Computed values

Mg(OH)2 on WTeS | HSE06 with r²SCAN's spin-orbit shift | computed band gap Eg of WTeS: 1.65 eV | computed band gap Eg of Mg(OH)2: 4.69 eV
Mg0.6875Hg0.3125Se/In0.5625Ga0.4375P0.375Sb0.625, coherently strained to (110)-oriented InAs | HSE06 with spin–orbit coupling | valence band offset of Mg0.6875Hg0.3125Se with respect to In0.5625Ga0.4375P0.375Sb0.625: -1.40 eV | computed band gap Eg of Mg0.6875Hg0.3125Se: 1.81 eV | computed band gap Eg of In0.5625Ga0.4375P0.375Sb0.625: 0.467 eV
cubic TiC(100) covered by hexagonal Ta2AlC(0001) | r²SCAN+rVV10 | work per unit area to separate the interface into two free surfaces: 4.46 J m⁻² | minimum atom–atom distance between film and substrate: 2.21 angstrom | Φ(Ta2AlC) − Φ(TiC): 0.539 eV
Ti–Ga2AsP(001) interface | DFT-r2SCAN | interfacial energy: -1.40 J m⁻²